Simulation summary

rutile GeO2 (space group P42/mnm, No. 136), vacancy-H pair (V_Ge–H_i), Cs-symmetric defect, net charge -3
functional: PBEsol at r²SCAN's lattice
H–O bond length at the defect: 1.006 Å
d(H···O) from the defect H to the closest acceptor it faces: 2.005 Å

ZrSiO4 (space group I41/amd, No. 141), vacancy-H pair (V_Si–H_i), -3 charge state, slightly distorted from Cs to C1 symmetry
functional: PBEsol at r²SCAN's lattice
H–O bond length at the defect: 1.004 Å
d(H···O) from the defect H to the closest acceptor it faces: 1.85 Å

HfZrO4 (space group Pc, No. 7), La-H pair (La_Zr–H_i), C1-symmetric defect in the 0 charge state, polar orthorhombic host with alternating hafnium and zirconium (001) planes
functional: PBEsol at r²SCAN's lattice
H–O bond length at the defect: 0.991 Å
d(H···O) from the defect H to the closest acceptor it faces: 1.85 Å